First-principles data

1. germanium (#227), compressed along the [111] axis, cell otherwise free to relax: r2SCAN lowest vibrational frequency of a small supercell strained 16% in compression (rigid translations removed, imaginary shown as negative) 1.82 THz
2. gaseous HfCl3(NHMe)⁻, doublet, anion of: trichloro(methylamido)hafnium: ωB97X-D3(BJ) Hirshfeld spin population on the methylamido ligand 0.04
3. C2H6 adsorbed on fluorinated β-Ga2O3(010), with 2.9 terminal F and 8.7 bridging F per nm², coverage 0.73 per nm², intact: r2SCAN+rVV10 (remark: the surface is metastable, as it has a lower form) adsorbate net charge from Bader analysis 0.05 e, ΔE$_{vac}$ on adsorption -0.29 eV
4. amorphous HfO$_2$ with 6.7 OH/nm², SnCl4 adsorbed, 1.19 nm² supercell: transition-state theory on r2SCAN+rVV10 (remark: not checked against measurements; one patch of a glass that a learned potential made) Arrhenius activation energy E$_a$,des for desorption of the intact molecule, T = 250 °C 2.11 eV, log10 of the frequency factor for molecular desorption in s⁻¹ at 250 °C 17.9, common logarithm of k$_{des}$ in s⁻¹ for the molecularly adsorbed species leaving intact at 150 °C -7.3, common logarithm of k$_{des}$ in s⁻¹ for the molecularly adsorbed species leaving intact at 250 °C -2.5, common logarithm of k$_{des}$ in s⁻¹ for the molecularly adsorbed species leaving intact at 350 °C 0.8, common logarithm of k$_{des}$ in s⁻¹ for the molecularly adsorbed species leaving intact at 450 °C 3.1